Simulation summary

| Crystal | Symmetry | Case | Theory | Result | measured |
|---|---|---|---|---|---|
| Zn on Ga in FER-type silica with 0 Ge | - | - | r²SCAN-D4 | Eb(CO) 63.9 kJ/mol; Eb(CO₂) 64.4 kJ/mol; mass density (ρ) 2.07 g/cc; maximum free sphere diameter Df 3.4 Å | - |
| SrPdAs | #194 | - | r2SCAN | ρ_calc 6.28 g/cc; energy relative to competing phases 9 meV atom⁻¹; cohesive energy per atom 3.99 eV/atom; N(EF) 0.62 per eV per atom | - |
| Al/GaP(110) interface with its 2-plane Si interlayer terminated by As on the Al side | - | - | Our DFT code (r²SCAN) | energy barrier for electrons 1.21 eV | - |
| SrMg₂Bi₂ | #164 | - | HSE06 | calculated smallest direct gap 1.06 eV | - |
| 4H-SiC with aluminum doping of 10^20 cm⁻³ for a growth temperature of 2100 °C and an anion share of 1 | - | - | Our DFT code (r²SCAN) | log10 of the hole concentration in cm⁻³ 19.40; acceptor transition level relative to the VBM 0.160 eV; solute supersaturation Δμ -0.582 eV | - |
| crystal of GaP with zinc doping of 10^18.5 per cm³, thermally annealed at 500 °C following 1000 °C growth at anion share 0.2 under hydrogen at 10^−2 bar | - | - | VASP (PBEsol with hybrid band edges) | log10 of the hole concentration in cm⁻³ 18.35; base-10 logarithm of the equilibrium solubility in cm⁻³ 19.43; solute supersaturation Δμ -0.377 eV | - |
| Cr₃GeC | #63 | - | r2SCAN | highest magnetic moment on any atom 1.99 μ_B; saturation magnetization 0.00 T; absolute spin polarisation at the Fermi level 0.0 %; energy of the lowest non-ferromagnetic order relative to the ferromagnetic state -115 meV per magnetic atom | - |
| TiCoGa₅ | #123 | - | BEEF-vdW | E_f -0.3 eV/atom | - |
| Tl3TaSe4 | I-43m | (110) surface | band alignment in G0W0 (on r²SCAN's bands) | IP (G0W0) 6.15 eV; G0W0 electron affinity of the most stable surface 3.02 eV | - |
| W₂CO₂ | #194 | - | r2SCAN | mean atomic volume 11 Å³ per atom | - |
| Cs₂PdBr₄ | #136 | (201) slab | r²SCAN+rVV10 | surface energy 0.2 J m⁻² | - |
| CdF₂ | #164 | - | HSE06 | calculated electronic band gap 5.0 eV | CdF2 (Fm-3m): band gap 8.0 eV (approximate value) |
| 0.5 µm layer of doped (1 × 10¹⁵/cm³) Ga₄AsP₃ | - | - | PBE phonon scattering with HSE06-matched bands in an energy-diffusion equation | electron drift speed at breakdown 0.634 10⁷ cm/s | - |
| RuIrP | #62 | - | r2SCAN | E_f -0.5 eV/atom | - |
| Zr3Al | Pm-3m | - | r2SCAN | net magnetic moment μ 0.0 μ_B/atom | - |
| (2/3 ML H + 1/3 ML F)/Si(111) under an applied strain of −3% | - | - | PBEsol | grafting energy -0.283 eV per site | - |